Computed values

At the r2SCAN+rVV10 level, C11H14ClN3O2S (P-1) shows a m_e* along b of 4.3 m_e.

According to DFT (r2SCAN), Ca2Ag3Ga4Al (P-4m2) has a plasma energy of 5.82 eV, a Fermi velocity v_F (rms) of 8.14 ×10⁵ m/s, a ρ·λ of 12.1 ×10⁻¹⁶ Ω m², a lowest plasma frequency ω_p of 4.91 eV, a highest plasma frequency ω_p in any direction of 6.23 eV and a ρλ along the most favorable axis of 10.5 ×10⁻¹⁶ Ω m².

At the r2SCAN+rVV10 level, BaAs (P-62m) shows a Ba 5p PDOS per atom integrated over occupied states of 6.0, an occupied Ba 5p band center relative to the valence band maximum of -13.15 eV, an As 4s PDOS per atom integrated over occupied states of 1.8, an occupied As 4s band center relative to the valence band maximum of -9.49 eV, an As 4p PDOS per atom integrated over occupied states of 4.5 and an occupied As 4p band center relative to the valence band maximum of -1.50 eV.

At the r2SCAN+U+rVV10 level, Cs2MnGeBr6 (Fm-3m) shows an electric field gradient V_zz at Br of 25.8 ×10²¹ V/m², an asymmetry parameter of the electric field gradient at Br of 0.00, a magnitude of the Br quadrupole coupling constant of 192 MHz and a highest NQR transition frequency for Br of 96.2 MHz.